Crystal	Symmetry	Case	Theory	Remark	min. optical phonon freq. at Γ (imag. as negative) [cm⁻¹]
HgPdZrMg	F-43m	-	PET-OMat-S (machine-learned potential)	-	69.73
AlW4Mo5	P4/mmm	-	DFT-PBEsol	-	51.13
C8H8BrNO2	P21	external pressure of 1 GPa	MACE-MPA-0+D3(BJ) (machine-learned potential)	doubtful: it relaxed to a cell whose proportions differ from the given one's by over 8%	29.90
Cu9ScY2	R-3m	-	SevenNet-0 (machine-learned potential)	-	48.68
C6H22Br4N2Sn	P-1	external pressure of 1 GPa	PET-MAD-S 1.6+D3(BJ) (machine-learned potential)	-	42.93
Cu2CdI4	I-42m	-	DFT-PBEsol	-	44.96
Hg3Mg3Se2Te4	P3m1	-	MACE-MPA-0 (machine-learned potential)	-	17.71
Ta3TiSi2C6	P3m1	-	MACE-MPA-0 (machine-learned potential)	-	40.16
FeCo2Rh	I-4m2	-	DFT-PBEsol	-	159.8
AlCa3NSb2	Immm	-	MACE-MPA-0 (machine-learned potential)	-	-60.01
NbWHfC3	P3m1	-	MACE-MPA-0 (machine-learned potential)	-	61.83
coronene (C24H12)	-	-	PET-OMAD-S+D3(BJ) (machine-learned potential)	-	34.89
SnAuSb	F-43m	-	DFT (LDA)	-	95.87
MgTiO3	P4mm	-	SevenNet-0 (machine-learned potential)	-	50.96
C4Cl3CoO4Ge	R3	external pressure of 1.5 GPa	SevenNet-l3i5+D3(BJ) (machine-learned potential)	-	57.26
MoTa2O8	Cmm2	-	PET-MAD-S 1.6 (machine-learned potential)	-	-338.3